{"compound": "MoPt₆Ni₅(001) surface", "space_group": "No. 71", "system": "thickness t = 5.7 Å", "method": "PBEsol+DMFT", "maximum dynamically screened moment of a d shell in the paramagnetic state [μB]": 0.480, "largest instantaneous d-shell magnetic moment [μB]": 1.776, "m*/m_band": 1.749}